Calculated properties

NiRh6Zn (C2/m) by r²SCAN -> field gradient Vzz (Ni) -4.18 ×10²¹ V/m², field gradient's asymmetry (Ni) 0.00, quadrupole coupling size (Ni) 16.4 MHz, highest NQR line (Ni) 8.19 MHz, field gradient Vzz (Zn) 0.18 ×10²¹ V/m², field gradient's asymmetry (Zn) 0.92
CoZn13 (C2/m) by r²SCAN -> field gradient Vzz (Co) -1.23 ×10²¹ V/m², field gradient's asymmetry (Co) 0.14, quadrupole coupling size (Co) 12.4 MHz, highest NQR line (Co) 2.66 MHz
Rb3Co(NO3)Cl4 (Pnma) by r²SCAN+U -> field gradient Vzz (Co) -0.54 ×10²¹ V/m², field gradient's asymmetry (Co) 0.98, quadrupole coupling size (Co) 5.44 MHz, highest NQR line (Co) 1.05 MHz, field gradient Vzz (N) -0.101 ×10²¹ V/m², field gradient's asymmetry (N) 0.30
Sr12P5N2 (C2/m) by r²SCAN+rVV10 -> field gradient Vzz (N) -0.82 ×10²¹ V/m², field gradient's asymmetry (N) 0.65, quadrupole coupling size (N) 0.405 MHz, highest NQR line (N) 0.369 MHz
3R-NbS2 (R3m) by r²SCAN+rVV10 -> field gradient Vzz (Nb) -7.92 ×10²¹ V/m², field gradient's asymmetry (Nb) 0.10, quadrupole coupling size (Nb) 61.3 MHz, highest NQR line (Nb) 10.2 MHz
TaNb2Rh3 (P4/mmm) by r²SCAN -> field gradient Vzz (Nb) -1.57 ×10²¹ V/m², field gradient's asymmetry (Nb) 0.00, quadrupole coupling size (Nb) 12.1 MHz, highest NQR line (Nb) 2.02 MHz
SrY5Te6 (C2/m) by r²SCAN+rVV10 -> field gradient Vzz (Sr) -0.60 ×10²¹ V/m², field gradient's asymmetry (Sr) 0.09, quadrupole coupling size (Sr) 4.41 MHz, highest NQR line (Sr) 0.734 MHz
YPt7 (Fm-3m) by r²SCAN -> field gradient Vzz (Y) 0.00 ×10²¹ V/m²
Ca3LaZn8 (R3m) by r²SCAN -> field gradient Vzz (La) -1.60 ×10²¹ V/m², field gradient's asymmetry (La) 0.00, quadrupole coupling size (La) 7.97 MHz, highest NQR line (La) 1.71 MHz
NiHfF6 (Fm-3m) by r²SCAN+U -> field gradient Vzz (Ni) 0.00 ×10²¹ V/m², field gradient Vzz (Hf) -0.011 ×10²¹ V/m², field gradient's asymmetry (Hf) 0.00, quadrupole coupling size (Hf) 0.864 MHz, highest NQR line (Hf) 0.185 MHz, field gradient Vzz (F) 8.59 ×10²¹ V/m²
YMgPt6 (P4/mmm) by r²SCAN -> field gradient Vzz (Y) -0.39 ×10²¹ V/m², field gradient's asymmetry (Y) 0.00, field gradient Vzz (Mg) -0.17 ×10²¹ V/m², field gradient's asymmetry (Mg) 0.00, quadrupole coupling size (Mg) 0.838 MHz, highest NQR line (Mg) 0.251 MHz
tetradymite Bi2Te2S by r²SCAN+rVV10 -> field gradient Vzz (S) 0.27 ×10²¹ V/m², field gradient's asymmetry (S) 0.00, quadrupole coupling size (S) 0.446 MHz, highest NQR line (S) 0.223 MHz